Calculated properties

We ran HISS on Pt on Si's site near the interface of pseudomorphic Si0.75Ge0.25 on Si(001) (2.1 Å into the Si0.75Ge0.25 from interface 1, at a site bonded to 4 Si) (remark: one site in one model; shallow levels aren't counted) and found that its preferred charge state in the p-type limit (Fermi level at the Si₀.₇₅Ge₀.₂₅ VBM) is 1 e and its thermodynamically stable charge state at EF = E_CBM in Si₀.₇₅Ge₀.₂₅ is -1 e.